Computed values

PBEsol ΔSCF on r²SCAN geometries predicts that zinc on the gallium site neighboring hydrogen in an interstitial position (Zn_Ga–H_i) in GaInO4Zn in No. 10 (Ga and Zn ordered in rows, charge 0, atom: Zn with 5 O at 1.94 to 2.17 Å, part of the defect) (remark: such values missed their lab check, which had only other elements) has a Zn 2p core-level shift relative to the perfect crystal of 0.06 eV.
HSE06 ΔSCF on r²SCAN geometries gives a Zn atom (neighbours O at 1.89, 1.96, 2.03 and 2.20 Å; nearest metal Zn at 2.76 Å) in amorphous In-Ga-Zn oxide (In:Ga:Zn = 2:1:1) (defect-free, quenched sample 4) (remark: not checked against measurements; a learned potential made the glass) a XPS chemical shift ΔEb of the Zn 2p level relative to its mean in the defect-free film of 0.08 eV.
LAK ΔSCF on r²SCAN geometries predicts that a Zn atom (neighbours O at 1.93, 1.94 and 2.02 Å; H at 1.65 Å; nearest metal Zn at 2.99 Å; 1.65 Å from the defect) at an O vacancy holding one H (charge -1; as H on metal; the missing O was bonded to 1 Ga and 2 Zn; nearest metals Zn at 2.0 Å, Zn at 2.0 Å, Ga at 2.1 Å, In at 2.6 Å and Ga at 3.3 Å) in amorphous In-Ga-Zn-O (In:Ga:Zn = 5:1:3) (remark: not checked against measurements; a learned potential made the glass; metals trap two of the electrons, and in HSE06 such forms are almost never as stable as charge +1; without the cell's charged background, about 0.2 eV higher per unit of positive charge) has a XPS chemical shift ΔEb of the Zn 2p level relative to its mean in the defect-free film of 0.13 eV.
r²SCAN ΔSCF predicts that a Zn atom (with a share of the trapped electrons; neighbours O at 1.86, 1.87 and 1.95 Å; nearest metal Zn at 3.09 Å; 2.55 Å from the defect) at an O vacancy (charge 0; the missing O was bonded to 1 In and 3 Zn; nearest metals In at 1.3 Å, Zn at 1.7 Å, Zn at 2.4 Å, Zn at 2.6 Å and Zn at 3.5 Å) in amorphous ternary oxide containing indium and zinc in a mole ratio of 1 to 2 (remark: not checked against measurements; a learned potential made the glass) has a XPS chemical shift ΔEb of the Zn 2p level relative to its mean in the defect-free film of 0.23 eV.
LAK ΔSCF on r²SCAN geometries predicts that a Zn atom (neighbours O at 1.94, 1.99, 2.03 and 2.03 Å; nearest metal Ga at 3.02 Å; 2.9 Å from the defect) at an O vacancy (charge +2; the missing O was bonded to 3 In and 1 Ga; nearest metals Ga at 2.1 Å, In at 2.3 Å, In at 2.4 Å, In at 2.8 Å and Zn at 2.9 Å) in amorphous In-Ga-Zn oxide (In:Ga:Zn = 3:2:1) (remark: not checked against measurements; a learned potential made the glass; includes a lasting rearrangement of the glass; without the cell's charged background, about 0.2 eV higher per unit of positive charge) has a XPS chemical shift ΔEb of the Zn 2p level relative to its mean in the defect-free film of -0.01 eV.
r²SCAN ΔSCF gives a Zn atom (neighbours O at 1.96, 2.00 and 2.12 Å; H at 1.57 Å; nearest metal Zn at 2.73 Å; 1.57 Å from the defect) at an O vacancy holding two H (charge 0; as two H on metals; the missing O was bonded to 1 Ga and 3 Zn; nearest metals Zn at 2.0 Å, Zn at 2.1 Å, Ga at 2.6 Å, Zn at 2.8 Å and Zn at 3.3 Å) in amorphous In-Ga-Zn oxide (In:Ga:Zn = 1:3:6) (remark: not checked against measurements; a learned potential made the glass) a XPS chemical shift ΔEb of the Zn 2p level relative to its mean in the defect-free film of 0.76 eV.
LAK ΔSCF on r²SCAN geometries gives a Zn atom (neighbours O at 1.93, 1.94, 1.95 and 2.09 Å; nearest metal Zn at 2.68 Å; 3.91 Å from the defect) at interstitial H (charge +1; as a hydroxyl; nearest metals Zn at 2.4 Å, Zn at 2.5 Å, Zn at 2.6 Å, Zn at 2.6 Å and Zn at 2.7 Å) in amorphous ternary oxide containing indium and zinc in a mole ratio of 1 to 5 (remark: not checked against measurements; a learned potential made the glass; includes a lasting rearrangement of the glass; without the cell's charged background, about 0.2 eV higher per unit of positive charge) a XPS chemical shift ΔEb of the Zn 2p level relative to its mean in the defect-free film of -0.10 eV.
r²SCAN ΔSCF gives a random atom in amorphous In-Ga-Zn-O (In:Ga:Zn = 1:1:4) (non-defective) (remark: not checked against measurements; a learned potential made the glass) a lowest Zn 2p core-level shift among 8 sites, relative to the mean Zn 2p binding energy of the defect-free film of -0.20 eV, a ΔBE(Zn 2p) relative to the Zn mean in the defect-free film (max of 8 sites) of 0.43 eV and a 1-sigma scatter of the zinc 2p core-electron binding energy shift (ΔCEBE) across 8 sites of 0.20 eV.